At the r²SCAN with HSE06 band edges level, the point defect Pb(Bi) in Bi2WO6 (Pca2_1, No. 29) (4a site, fractional coordinates 0.02, 0.08, 0, growth limit where the defect forms most readily) shows a formation energy with Fermi level in mid gap of 0.51 eV.
At the r²SCAN level, YSc2Cu (Cmcm, No. 63) shows a field gradient Vzz (Y) of -5.81 ×10²¹ V/m², a field gradient's asymmetry (Y) of 0.16, a field gradient Vzz (Sc) of 1.68 ×10²¹ V/m², a field gradient's asymmetry (Sc) of 0.05, a quadrupole coupling size (Sc) of 8.95 MHz and a highest NQR line (Sc) of 1.92 MHz.
At the r²SCAN with HSE06 band edges level, YB12 on InGaAs2(110) (remark: this method failed its lab check) shows an electron barrier of -0.22 eV.
According to r²SCAN, TiNb3 (Fm-3m, No. 225) has a bulk over shear modulus of 7.16.
According to HSE06, the point defect F(Te) in Cu2CdGeTe2Se2 (Fmm2, No. 42) has a transition level above valence band (+1/-1) of 0.45 eV and a transition level below conduction band (+1/-1) of 0.16 eV.
According to r²SCAN, Y3CTe (Cmcm, No. 63) has a resistivity times mean free path along worst axis of 64.3 ×10⁻¹⁶ Ω m².
At the HSE06 level, BaTi4Se8 (R-3m, No. 166) shows a calculated band gap of 0.1 eV.
According to r²SCAN with spin–orbit coupling, TiFe4Al8 (I4/mmm, No. 139) has a magnetic anisotropy constant of -0.27 MJ/m³ and a magnetic anisotropy energy of -0.076 meV per magnetic atom.
At the r²SCAN+rVV10 with HSE06 band edges level, the emplectite BiCuS2(001)/orthorhombic YCuS2(100) heterointerface (remark: this method missed its lab check) shows a valence offset (film less substrate) of 0.24 eV.
According to r²SCAN, LaZn2PN4 (I-42m, No. 121) has a rms displacement along one axis at 298 K (La) of 0.069 Å, a rms displacement along one axis at 298 K (Zn) of 0.073 Å, a rms displacement along one axis at 298 K (P) of 0.055 Å and a rms displacement along one axis at 298 K (N) of 0.072 Å.
At the r²SCAN level, Os-189 Mossbauer data on Sr2OsN4 (P2_1/m, No. 11) shows a quadrupole coupling (Os) of 4.81 mm/s, a field gradient Vzz (Os) of 6.75 ×10²¹ V/m² and a field gradient's asymmetry (Os) of 0.88.
At the r²SCAN+rVV10 level, TaN(11-20) [P-62m] covered by antiperovskite Ti3AlN(100) shows a contact potential of -1.24 eV.